Computed values

With r²SCAN+rVV10, we obtain for a free-standing (100) film of 6 cation layers cut from antipolar orthorhombic (Pbca) HfO2 (indexed on a 10.0 × 5.2 × 5.0 Å cell, in-plane lattice relaxed, with areas as cut, bare) (remark: not checked against measurements) a mean effective coordination number CN_eff for cation plane 1 from the top surface and its counterpart from the bottom surface of 5.4, a mean effective coordination number CN_eff for cation plane 2 from the top surface and its counterpart from the bottom surface of 6.8 and a mean effective coordination number CN_eff for cation plane 3 from the top surface and its counterpart from the bottom surface of 6.9.

Calculations on a free-standing (111) film of 5 cation layers cut from polar orthorhombic (Pca21) ZrO2 (polar axis c, with 4 H2O taken up on each face per 46 Å² cell) with r²SCAN+rVV10 (remark: not checked against measurements) yield an effective coordination number in cation layer 1, counted from the positively polarized surface of 6.4, an effective coordination number in cation layer 2, counted from the positively polarized surface of 6.4, an effective coordination number in cation layer 3, counted from the positively polarized surface of 6.5, an effective coordination number in cation layer 4, counted from the positively polarized surface of 6.5 and an effective coordination number in cation layer 5, counted from the positively polarized surface of 6.7.

With r²SCAN+rVV10, we obtain for a vacuum-separated Hf0.5Zr0.5O2 (010) slab containing 6 cation layers and constructed from the monoclinic structure (space group P21/c) (alternating Hf and Zr planes, +3% biaxial strain, clean surfaces) (remark: not checked against measurements) an effective co-ordination number of cation layer 1, counting inwards from the face whose vacuum level is higher of 5.1, an effective co-ordination number of cation layer 2, counting inwards from the face whose vacuum level is higher of 6.2, an effective co-ordination number of cation layer 3, counting inwards from the face whose vacuum level is higher of 6.4, an effective co-ordination number of cation layer 4, counting inwards from the face whose vacuum level is higher of 6.4, an effective co-ordination number of cation layer 5, counting inwards from the face whose vacuum level is higher of 6.2 and an effective co-ordination number of cation layer 6, counting inwards from the face whose vacuum level is higher of 5.2.